First-principles data

Calculations on the removal of one surface atom as SiH4(g) on initially unpassivated, dimerized silicon (100) in the buckled p(2×2) structure, after adsorbing 6.8 hydrogen atoms per nm² (surface area of 1.18 nm² per cell) with r²SCAN+rVV10 (remark: not checked against measurements; an upper bound) yield a minimum removal energy over the sites sampled, any ligands coming from the surface of 5.99 eV.